Calculated properties

r2SCAN predicts that monoclinic Cr₂Pd₄Au₃ [C2/m] has a stiffness matrix element C44 of 74.9 GPa, a stiffness matrix element C55 of 47.7 GPa, a stiffness matrix element C66 of 73.9 GPa, a stiffness matrix element C15 of 18.0 GPa, a stiffness matrix element C25 of 1.2 GPa and a stiffness matrix element C35 of -22.9 GPa.

r2SCAN+rVV10 gives orthorhombic Sr₆IrPt [Amm2] a stiffness matrix element C44 of 15.2 GPa, a stiffness matrix element C55 of 9.3 GPa and a stiffness matrix element C66 of 16.5 GPa.